formula  space group  system  functional  remark  result
HfCoGe  Pnma  (100) surface, 12.8 Å film  r²SCAN  -  surface energy 2.30 J/m2
Y₈SiTe₃Se₃  R3̄m, no. 166  bromine-for-selenium substitution (Br_Se), on 1 of 6 sublattice sites  r²SCAN  -  lattice constant a 8.327 Å; lattice constant c 20.95 Å; mean distance from the doped site to its 6 nearest neighbours 2.971 Å; change in volume per atom 0.281 %
Mg2Pt4AlSi3  P-4m2  neutral Pt-on-Mg antisite, 40-atom cell  GGA-PBEsol  -  density of states within about 0.4 eV of the Fermi level 0.379 states/eV per atom
Si₃C  P1̄, no. 2  magnesium-for-silicon substitution (Mg_Si) (site 5 of 6), on 1 of 24 sublattice sites  r²SCAN  -  density of states within about 0.4 eV of the Fermi level 0.139 states/eV per atom
strontium titanium aluminum oxide (Sr₂TiAlO₆)  Fm3̄m, no. 225  yttrium-for-strontium substitution (Y_Sr), on 1 of 8 sublattice sites  r²SCAN  -  density of states within about 0.4 eV of the Fermi level 0.379 states/eV per atom
Sn2GeSi  P21/m  (010) surface, 4.3 Å film, hydrogen-capped  HSE  -  ionization potential 5.33 eV
CuO (copper(II) oxide)  P4₂/mmc, no. 131  neutral copper vacancy defect (v_Cu), 32-atom supercell at +1.5% (001) epitaxial strain  WC  -  density of states within about 0.4 eV of the Fermi level 0.520 states/eV per atom
BaMgAu2Zn  I-4m2  (100) surface, 8.7 Å film  LDA  -  work function 2.94 eV
TaSn₂SSe₅  Cm, no. 8  neutral selenium vacancy defect (v_Se) (site 3 of 5), 27-site supercell  r²SCAN+D3(BJ)  -  density of states within about 0.4 eV of the Fermi level 0.301 states/eV per atom
anti-K2NiF4-type K₄OBr₂  -  (1 0 0) surface plane, thickness t = 7.7 Å  HSE  -  electron affinity 1.47 eV
intermetallic TaPd₉In₂  I4/mmm, no. 139  -  MACE-MPA-0 (machine-learned potential)  -  formation energy -0.49 eV/atom
Nb₂W₂S₅Se₃  P1, no. 1  antimony-for-selenium substitution (Sb_Se) (site 3 of 3), on 1 of 6 sublattice sites  rMS-RPBEl  -  density of states within about 0.4 eV of the Fermi level 0.556 states/eV per atom
intermetallic Ca₃Pt₂In₃  P6̄2m, no. 189  (101̄0) surface plane, thickness t = 12.7 Å  HSE  doubtful  density of states within about 0.2 eV of the Fermi level 0.436 states/eV per atom
Mg₇CoGe₆O₂₁  R3̄, no. 148  intermediate defect pair  r²SCANh  doubtful  calculated widest gap near the Fermi level 2.540 eV
barium gallium oxide (Ba₄GaO)  Pmn2₁, no. 31  (1 0 0) surface plane, thickness t = 10.6 Å  vdW-DF3-opt2  doubtful: it includes the strain energy of another functional's geometry  surface energy 0.34 J/m2
WCu4Al3  -  (110) film, about 8 Å thick  GGA-PBEsol  -  lattice constant a 3.937 Å; lattice constant b 13.33 Å; mean distance to the nearest neighbour 2.501 Å; height between the outermost atoms 6.311 Å
RuRh2Pt  I-4m2  -  PET-OMAD-S (machine-learned potential)  -  elastic constant C44 204.3 GPa; Poisson's ratio (Hill average) 0.254; longitudinal speed of sound in a polycrystal 5.957 km/s; transverse speed of sound in a polycrystal 3.422 km/s; elastic Debye temperature 471.9 K
palladium zirconium tungsten selenide (PdZrWSe₆)  -  chlorine-for-selenium substitution (Cl_Se) (site 4 of 6) in a sheet, on 1 of 18 sublattice sites  HSE  -  substitution energy 0.19 eV
lanthanum rhodium silicide (LaRh₂Si₂)  I4/mmm, no. 139  -  PBEsol+DMFT  -  largest lasting moment of a d shell in the paramagnet 0.054 μB; largest instantaneous moment of a d shell 1.191 μB; mass enhancement of the quasiparticles 1.043
iron zirconium oxide (Fe₂ZrO₅)  Cmcm, no. 63  neutral oxygen self-interstitial (Oᵢ), 48-site supercell  r²SCAN  -  largest shift of a host atom 0.733 Å
Ag4Cu  P4/nmm  -  AM05  -  density of states within about 0.2 eV of the Fermi level 0.281 states/eV per atom
titanium niobium tantalum carbide (Ti₂NbTa₂C₅)  R3̄m, no. 166  neutral titanium vacancy defect (v_Ti), 40-site supercell  GGA-PBEsol  -  density of states within about 0.4 eV of the Fermi level 0.294 states/eV per atom
intermetallic Ti₃Ir₄In  P4/mmm, no. 123  germanium-for-indium substitution (Ge_In), on 1 of 4 sublattice sites  GGA-PBEsol  -  density of states within about 0.4 eV of the Fermi level 0.622 states/eV per atom
intermetallic BaCuBi  I4₁md, no. 109  (1 1 0) surface plane, thickness t = 5.0 Å  LDA  -  electron affinity 2.98 eV
intermetallic VNiGa₂  P4/mmm, no. 123  -  GGA-PBEsol  without LO-TO splitting  highest zone-center phonon 277 cm-1
Ru3Ir2NiAl2  P4/mmm  (110) surface, 9.6 Å film  r²SCAN  -  mean distance to the nearest neighbour 2.528 Å; distance between the film's outermost nuclei 8.103 Å; shortest distance between two atoms 2.391 Å
Ta3W2C5  Immm  -  HSE  doubtful: it includes the strain energy of another functional's geometry  formation energy -0.32 eV/atom
FePt8  -  (100) film, about 8 Å thick ({110} on the underlying cubic axes), with Ag for the outermost Pt  GGA-PBEsol  -  mean distance to the nearest neighbour 2.681 Å; height between the outermost atoms 7.068 Å; distance from a replaced site to the nearest atom of the rest of the film 2.768 Å
silver chromium tantalum sulfide (Ag₂Cr₃TaS₈)  R3̄m, no. 166  neutral sulfur vacancy defect (v_S) (next to 1 Ag and 3 Cr), 28-site supercell  HSE  -  calculated widest gap near the Fermi level 1.005 eV; calculated gap between filled and empty levels 1.005 eV; net spin moment of the cell 18 μB; largest spin moment on one atom 3.126 μB
intermetallic Ir₅RhCo₈  C2, no. 5  -  HSE  -  calculated band gap 0.00 eV
AsOF  Cc  Si substituting for As, 1 in 12  HSE  -  calculated widest gap near the Fermi level 3.244 eV; calculated gap between filled and empty levels 3.244 eV; net spin moment of the cell 1 μB
intermetallic PtAu  P6₃/mmc, no. 194  (101̄0) surface plane, thickness t = 7.3 Å  r²SCAN  -  mean distance to the nearest neighbour 2.748 Å; distance between the film's outermost nuclei 5.181 Å; shortest distance between two atoms 2.716 Å